DFT results

TiN (space group Fm$\bar{3}$m, no. 225), open step along [11$\bar{2}$] on the Ti-terminated (111) surface, unreconstructed monolayer-height step, vicinal (153), L = 4.5 Å, edge termination ranked second in PBEsol energy at midway μ, lowest-coordinated atom 2-fold Ti, no excess or deficit of atoms, the Ti atom having 2 neighbours inside 2.53 Å
functional: DFT (PBEsol)
outward displacement from the bulk site (normal to the vicinal surface): -0.18 Å
mean change in its bond lengths from the bulk: -7.7 %
centre of its occupied d states (relative to the Fermi level): -2.22 eV

W (space group Im$\bar{3}$m, no. 229), step along the [01$\bar{1}$] direction, of the type produced by an offcut toward (111), on the (211)-oriented surface, 13-fold coordinated W atom (neighbors within 3.28 Å) on the stepped (433) surface with 6.4 Å wide terraces and unreconstructed single-layer steps
functional: DFT (PBEsol)
outward displacement from the bulk site (normal to the vicinal surface): 0.12 Å
mean change in its bond lengths from the bulk: -0.6 %
centre of its occupied d states (relative to the Fermi level): -2.80 eV

MoC (space group P$\bar{6}$m2, no. 187), (11$\bar{2}$0) slab, isostructural with WC, relaxed (1×1) slab 16.0 Å thick, cleaved at a 1.46 Å layer spacing, top and bottom each terminated with Mo and C, for C lying 1.36 Å deeper than the outermost atom
functional: r2SCAN meta-GGA
outward displacement from the bulk site: 0.00 Å
lateral displacement from the bulk site: 0.03 Å
Bader charge: -1.34 e
shortest C-Mo distance: 2.176 Å

NbAs (space group I4$_{1}$md, no. 109), (001) slab, NbAs-type structure, 17.6 Å slab relaxed in a 1×1 surface cell, cleaved between planes 1.97 Å apart, Nb-terminated on one side and As-terminated on the other, on the As-terminated face, for the topmost As atom
functional: r2SCAN meta-GGA
remark: r2SCAN probably overstates the clean faces' magnetism; the clean faces are a reconstruction, which may need heat to form
outward displacement from the bulk site: 0.04 Å
lateral displacement from the bulk site: 0.00 Å
Bader charge: -0.86 e
shortest As-Nb distance: 2.64 Å

Co (space group P6$_{3}$/mmc, no. 194), surface step with line direction [$\bar{1}$2$\bar{1}$0] on the (10$\bar{1}$0) plane, average over 8-fold coordinated Co atoms (cutoff 2.92 Å) on the unreconstructed (40$\bar{4}$1) vicinal surface, monolayer-high steps, 15.8 Å wide terraces with closely spaced top two planes, edge termination second lowest in PBEsol energy, with 6-fold coordinated Co as its least coordinated atom
functional: DFT (PBEsol)
outward displacement from the bulk site (normal to the vicinal surface): -0.08 Å
mean change in its bond lengths from the bulk: -1.3 %
centre of its occupied d states (relative to the Fermi level): -2.05 eV
atomic magnetic moment: 1.78 μB

HfSi$_{2}$ (space group Cmcm, no. 63), (100) slab, C49, c < a < b, 16.5 Å slab, 1×1 in-plane cell, relaxed, split within one atomic plane, 1 Hf plus 1 Si per cell outermost on one side and 1 Hf plus 3 Si on the other, side with 1 Hf plus 3 Si per cell outermost, Si lying 0.89 Å under the outermost atom
functional: r2SCAN meta-GGA
remark: r2SCAN probably overstates the clean faces' magnetism
outward displacement from the bulk site: 0.01 Å
lateral displacement from the bulk site: 0.39 Å
Bader charge: -0.61 e
shortest Si-Si distance: 2.326 Å
atomic magnetic moment: 0.00 μB

AlNi (space group Pm$\bar{3}$m, no. 221), (210) slab, slab thickness 15.4 Å, 1×1 cell, relaxed, interplanar spacing at the cleavage plane 0.64 Å, terminations Ni and Al, Al side, outermost Al site
functional: r2SCAN meta-GGA
remark: r2SCAN probably overstates the clean faces' magnetism
outward displacement from the bulk site: -0.06 Å
lateral displacement from the bulk site: 0.14 Å
Bader charge: 1.25 e
shortest Al-Ni distance: 2.368 Å

SnBaO$_{3}$ (space group Pm$\bar{3}$m, no. 221), (100) slab, cubic perovskite structure, 16.5 Å slab, relaxed in the 1×1 cell, cut between atomic planes 2.07 Å apart, with Ba and O outermost on one side and Sn and O on the other, on the side cut with Sn and O outermost, for the Sn atom 0.01 Å below the outermost atom
functional: r2SCAN meta-GGA
remark: may depend on the slab's thickness
outward displacement from the bulk site: -0.05 Å
lateral displacement from the bulk site: 0.00 Å
Bader charge: 2.45 e
shortest Sn-O distance: 2.023 Å

Ni (space group Fm$\bar{3}$m, no. 225), [11$\bar{2}$]-oriented open step edge on the (111) face, 6-fold coordinated Ni atom (neighbors within 2.94 Å) on the stepped (354) surface with 9.8 Å wide terraces and unreconstructed single-layer steps
functional: DFT (PBEsol)
outward displacement from the bulk site (normal to the vicinal surface): -0.13 Å
mean change in its bond lengths from the bulk: -2.7 %
centre of its occupied d states (relative to the Fermi level): -1.62 eV
atomic magnetic moment: 0.77 μB

Nb (space group Im$\bar{3}$m, no. 229), (111) slab, bulk cleaved between atomic layers separated by 0.95 Å, 16.2 Å slab, 1×1 in-plane cell, outermost Nb after relaxation
functional: r2SCAN meta-GGA
remark: r2SCAN probably overstates the clean faces' magnetism
outward displacement from the bulk site: -0.37 Å
lateral displacement from the bulk site: 0.00 Å
Bader charge: -0.15 e
shortest Nb-Nb distance: 2.571 Å
atomic magnetic moment: 0.36 μB